## LaY3S6 in R-3
r2SCAN+rVV10 results
r2SCAN Boltzmann-transport lattice thermal conductivity κ_l along the best-conducting direction at 300 K: 2.42 W/m-K

## La2ReO5 in I4/m
r2SCAN results
r2SCAN Boltzmann-transport lattice thermal conductivity κ_l along the best-conducting direction at 300 K: 6.25 W/m-K

## AgMg2GaSe4 in I-42m
r2SCAN results
r2SCAN Boltzmann-transport lattice thermal conductivity κ_l along the best-conducting direction at 300 K: 2.55 W/m-K

## CuGeAsTe in I2_12_12_1, temperature: 300
r2SCAN+rVV10 results
remark: without scattering by electrons
r2SCAN Boltzmann-transport lattice thermal conductivity κ_l along the best-conducting direction at 300 K: 10.20 W/m-K
isotopically pure average lattice thermal conductivity at 300 K (r2SCAN, BTE): 9.69 W/m-K
lattice thermal conductivity along the a axis at 300 K from the Boltzmann transport equation with r2SCAN: 10.20 W/m-K
κ_ph(300 K) parallel to b from the Peierls–Boltzmann equation at the r²SCAN level: 9.68 W/m-K
κ_L,c(300 K) from DFT (r2SCAN) + phonon BTE: 8.63 W/m-K